1. non-crystalline InGaZnO4 formed by cooling at 270 kelvin per picosecond, In atom (neighbours O at 2.11, 2.15, 2.18, 2.34 and 2.39 Å; H at 1.91 Å; nearest metal Ga at 2.99 Å; 1.91 Å from the defect) at an O vacancy holding one H (charge 0; as H on metal; the missing O was bonded to 2 In and 2 Zn; nearest metals Zn at 1.9 Å, In at 2.0 Å, In at 2.5 Å, Zn at 2.8 Å and In at 3.5 Å): r²SCAN (remark: a learned potential made the glass; this form is never the stable one in HSE06) net s spin on the atom (in its PAW sphere) -0.001 electrons, net p spin on the atom (in its PAW sphere) 0.000 electrons, net d spin on the atom (in its PAW sphere) 0.001 electrons